Computed values

| Formula | Theory | Remark | Result |
|---|---|---|---|
| amorphous aluminum silicon barium oxide (Si/(Al+Si+Ba) = 0.35, Ba/(Al+Si+Ba) = 0.18) | r2SCAN+rVV10 | a learned potential made the glass | specific heat capacity in the harmonic approximation at 500 K 0.730 J g⁻¹ K⁻¹; specific heat capacity in the harmonic approximation at 600 K 0.770 J g⁻¹ K⁻¹ |
| amorphous Ta64Zr20Ti16 oxide | r2SCAN+rVV10 | a learned potential made the glass | specific heat capacity in the harmonic approximation at 100 K 0.141 J g⁻¹ K⁻¹; specific heat capacity in the harmonic approximation at 150 K 0.212 J g⁻¹ K⁻¹; specific heat capacity in the harmonic approximation at 200 K 0.268 J g⁻¹ K⁻¹; specific heat capacity in the harmonic approximation at 250 K 0.310 J g⁻¹ K⁻¹; specific heat capacity in the harmonic approximation at room temperature 0.341 J g⁻¹ K⁻¹; specific heat capacity in the harmonic approximation at 400 K 0.383 J g⁻¹ K⁻¹ |
| amorphous zirconium hafnium lanthanum oxide (Hf/(Zr+Hf+La) = 0.27, La/(Zr+Hf+La) = 0.23) | r2SCAN+rVV10 | a learned potential made the glass | specific heat capacity in the harmonic approximation at 100 K 0.153 J g⁻¹ K⁻¹; specific heat capacity in the harmonic approximation at 150 K 0.230 J g⁻¹ K⁻¹; specific heat capacity in the harmonic approximation at 200 K 0.288 J g⁻¹ K⁻¹; specific heat capacity in the harmonic approximation at 250 K 0.330 J g⁻¹ K⁻¹; specific heat capacity in the harmonic approximation at room temperature 0.359 J g⁻¹ K⁻¹; specific heat capacity in the harmonic approximation at 400 K 0.397 J g⁻¹ K⁻¹ |
| amorphous Ni70B30 | r2SCAN | a learned potential made the glass | specific heat capacity in the harmonic approximation at 500 K 0.523 J g⁻¹ K⁻¹; specific heat capacity in the harmonic approximation at 600 K 0.534 J g⁻¹ K⁻¹ |
| Fe–Co–Nb–Ag–B metallic glass (74.8 at.% Fe, 5 at.% Co, 2 at.% Nb, 0.2 at.% Ag and 18 at.% B) | r2SCAN | a learned potential made the glass | specific heat capacity in the harmonic approximation at 100 K 0.230 J g⁻¹ K⁻¹; specific heat capacity in the harmonic approximation at 150 K 0.330 J g⁻¹ K⁻¹; specific heat capacity in the harmonic approximation at 200 K 0.389 J g⁻¹ K⁻¹; specific heat capacity in the harmonic approximation at 250 K 0.425 J g⁻¹ K⁻¹; specific heat capacity in the harmonic approximation at room temperature 0.448 J g⁻¹ K⁻¹; specific heat capacity in the harmonic approximation at 400 K 0.474 J g⁻¹ K⁻¹ |
| a-Si–N–O–H (68 at.% Si, 8 at.% N, 10 at.% O and 14 at.% H, 2.371 g/cc) | r2SCAN+rVV10 | a learned potential made the glass | specific heat capacity in the harmonic approximation at 500 K 0.938 J g⁻¹ K⁻¹; specific heat capacity in the harmonic approximation at 600 K 0.982 J g⁻¹ K⁻¹ |
| amorphous H40Si30N20O10 at 2.102 g/cm³ | r2SCAN+rVV10 | a learned potential made the glass | specific heat capacity in the harmonic approximation at 500 K 1.25 J g⁻¹ K⁻¹; specific heat capacity in the harmonic approximation at 600 K 1.36 J g⁻¹ K⁻¹ |
| a-Sn–Ga–Te (24 at.% Sn, 22 at.% Ga and 54 at.% Te) | r2SCAN+rVV10 | a learned potential made the glass | specific heat capacity in the harmonic approximation at 500 K 0.219 J g⁻¹ K⁻¹; specific heat capacity in the harmonic approximation at 600 K 0.220 J g⁻¹ K⁻¹ |
| amorphous titanium tantalum zirconium oxide (Ta/(Ti+Ta+Zr) = 0.37, Zr/(Ti+Ta+Zr) = 0.24) | r2SCAN+rVV10 | a learned potential made the glass | specific heat capacity in the harmonic approximation at 500 K 0.489 J g⁻¹ K⁻¹; specific heat capacity in the harmonic approximation at 600 K 0.507 J g⁻¹ K⁻¹ |
| amorphous yttrium hafnium aluminum oxide (Hf/(Y+Hf+Al) = 0.31, Al/(Y+Hf+Al) = 0.3) | r2SCAN+rVV10 | a learned potential made the glass | specific heat capacity in the harmonic approximation at 500 K 0.471 J g⁻¹ K⁻¹; specific heat capacity in the harmonic approximation at 600 K 0.488 J g⁻¹ K⁻¹ |
| amorphous aluminum sodium silicon zirconium oxide (Na/(Al+Na+Si+Zr) = 0.31, Si/(Al+Na+Si+Zr) = 0.17, Zr/(Al+Na+Si+Zr) = 0.16) | r2SCAN+rVV10 | a learned potential made the glass | specific heat capacity in the harmonic approximation at 100 K 0.289 J g⁻¹ K⁻¹; specific heat capacity in the harmonic approximation at 150 K 0.434 J g⁻¹ K⁻¹; specific heat capacity in the harmonic approximation at 200 K 0.549 J g⁻¹ K⁻¹; specific heat capacity in the harmonic approximation at 250 K 0.638 J g⁻¹ K⁻¹; specific heat capacity in the harmonic approximation at room temperature 0.709 J g⁻¹ K⁻¹; specific heat capacity in the harmonic approximation at 400 K 0.806 J g⁻¹ K⁻¹ |
| W–Al–Hf–Si metallic glass (45 at.% W, 25 at.% Al, 15 at.% Hf and 15 at.% Si) | r2SCAN | a learned potential made the glass; some cells are partly ordered | specific heat capacity in the harmonic approximation at 500 K 0.200 J g⁻¹ K⁻¹; specific heat capacity in the harmonic approximation at 600 K 0.202 J g⁻¹ K⁻¹ |